compound & case & method & remark & ΔE$_{B}$(In 1s, initial state) with respect to the pristine-film In average [eV] & ΔE$_{B}$(In 1s, initial state) with respect to the same site in the defect-free cell [eV] \\
\hline
InGaZnO$_{4}$ in the amorphous phase & In atom (bonded to 5 O; 3.88 Å from the defect) at an O vacancy holding two H (charge 0; as two H on metals; the missing O was bonded to 1 In, 1 Ga and 1 Zn; nearest metals Ga at 1.8 Å, Zn at 2.2 Å, In at 2.3 Å, Zn at 2.8 Å and Ga at 3.6 Å) & DFT (r2SCAN) & not checked against measurements; a learned potential made the glass; includes a lasting rearrangement of the glass; with the core hole its sign may differ & 0.27 & -0.12 \\